According to MACE-MPA-0 (machine-learned potential), AlGa₂P₃ [Cmc2₁, no. 36] (Cmc21-type order, 33% pairs of dissimilar atoms) has an energy relative to the Cmc21 order with 44% unlike pairs of 0.815 meV/atom.